Co4Pd3 (C2/m), spins ferromagnetic; GGA-PBEsol; formation energy: 0.1 eV atom⁻¹
BaSiF (R-3m); vdW-DF-cx (remark: doubtful: it includes the strain energy of another functional's geometry); formation energy: -2.2 eV atom⁻¹
ZnCuIrRu (F-43m); RPA@PBEsol (remark: doubtful: it includes the strain energy of another functional's geometry); formation energy: 0.1 eV atom⁻¹
MnW3Co8 (P-4m2); HSE06 hybrid DFT (remark: doubtful: it includes the strain energy of another functional's geometry); formation energy: 0.1 eV atom⁻¹
CoRu3WSi5 (P4mm); MACE-MPA-0 (machine-learned potential); formation energy: -0.4 eV atom⁻¹
MgCoRuZr (F-43m); vdW-DF2 (remark: doubtful: it includes the strain energy of another functional's geometry); formation energy: -0.3 eV atom⁻¹
ZnCu4In (F-43m); r2SCAN-L (remark: doubtful: it includes the strain energy of another functional's geometry); formation energy: 0.0 eV atom⁻¹
SnAg4Au5 (P3m1); HSE06 hybrid DFT (remark: doubtful: it includes the strain energy of another functional's geometry); formation energy: 0.1 eV atom⁻¹